DFT results

La2Cr2CSi2 (space group I4/mmm) by r2SCAN meta-GGA → electronic density of states near the Fermi level (within about 0.2 eV) 0.698 states/eV per atom
ScGaSi2O7 (space group C2) by TASK → me* 1.85 m_0
Hf2SnS5Se, neutral hafnium-site vacancy (V_Hf) (next to 6 S) in a sheet, 27-atom supercell by MS-B86bl (remark: doubtful) → ionization potential 6.18 eV
SrMg2In9 (space group P4/mmm) by r2SCAN meta-GGA → electronic density of states near the Fermi level (within about 0.4 eV) 0.419 states/eV per atom
K2PtSb2(100) slab (space group Cmcm), t_film = 13.8 Å by HSE06 hybrid DFT → ionization potential 3.43 eV
BC8 Si, gallium substitutional (Ga_Si), 1-in-64 replacement by DFT-LDA (remark: doubtful: it includes the strain energy of another functional's geometry) → substitution energy E_sub 0.26 eV
ScHfTe4 (space group P2/m), niobium incorporated on the hafnium sublattice (Nb_Hf), 1-in-4 replacement by r2SCAN+D3(BJ) → cell parameter a 6.625 Å, cell length b 3.941 Å, c 6.874 Å, average distance from the dopant site to its 6 nearest neighbors 2.811 Å, lattice volume change on a per-atom basis -1.335 %
Y3AlSe2 (space group Immm) by DFT-LDA → lowest Γ-point phonon frequency excluding acoustic modes (imaginary reported as negative) 84.01 cm-1